Computed values

At the rev-vdW-DF2 level, an atom of hydrogen bound to the silicon-terminated (10$\bar{1}$2) face of TaSi$_{2}$ already covered with 15.7 fluorine atoms per square nanometer (cell cross-section 1.53 nm^2) (remark: the surface itself rearranges; the layer rearranges into a lower form than its reference; the layer has a lower arrangement that the search missed; the search may have missed a lower arrangement of the layer; may include a further rebuilding of the surface) shows a q$_{Bader}$(ads) of -0.53 e, an adsorbate-induced work function change of 0.04 eV and a maximum harmonic vibrational wavenumber of the adsorbate of 1526 cm^-1.
According to rev-vdW-DF2, Ir(hfac)(CO)2 adsorbed on Ir(211) precovered with 5.5 H per nm² (1.82 nm² cell, hfac: hexafluoroacetylacetonate) has a q$_{Bader}$(ads) of -0.63 e, an adsorbate-induced work function change of 0.19 eV and a maximum harmonic vibrational wavenumber of the adsorbate of 3067 cm^-1.